r²SCAN gives YAl3O6 (space group C2/c) an elastic modulus c46 of 17.0 GPa.
r²SCAN predicts that BaMg5Zn2 (space group Immm) has an elastic modulus c44 of 13.0 GPa, an elastic modulus c55 of 31.4 GPa and an elastic modulus c66 of 35.6 GPa.
r²SCAN predicts that Pd2RuF8 (space group C2/m) has an elastic modulus c46 of 0.7 GPa.
r²SCAN gives Sr3Al2TiO9 (space group P-3m1) an elastic modulus c11 of 299 GPa, an elastic modulus c12 of 109 GPa, an elastic modulus c13 of 110 GPa, an elastic modulus c33 of 299 GPa, an elastic modulus c44 of 89.9 GPa and an elastic modulus c14 of -2.7 GPa.
r2SCAN+rVV10 predicts that C18H10F12I2N2 (space group P-1) has an elastic modulus c44 of 12.6 GPa, an elastic modulus c55 of 7.8 GPa, an elastic modulus c66 of 10.9 GPa, an elastic modulus c14 of 7.0 GPa, an elastic modulus c15 of -5.3 GPa and an elastic modulus c16 of -4.8 GPa.
r2SCAN+rVV10 gives (NH4)2PdCl6 (space group P21/c) an elastic modulus c46 of -0.1 GPa.
r2SCAN+U gives Ni3TiSb2(PO4)6 (space group R3) an elastic modulus c11 of 177 GPa, an elastic modulus c12 of 69.8 GPa, an elastic modulus c13 of 64.0 GPa, an elastic modulus c33 of 159 GPa, an elastic modulus c44 of 40.0 GPa and an elastic modulus c14 of 7.4 GPa.
r²SCAN gives Ba3Al10TiO20 (space group C2/m) an elastic modulus c11 of 203 GPa, an elastic modulus c12 of 84.4 GPa, an elastic modulus c13 of 83.9 GPa, an elastic modulus c22 of 227 GPa, an elastic modulus c23 of 103 GPa and an elastic modulus c33 of 238 GPa.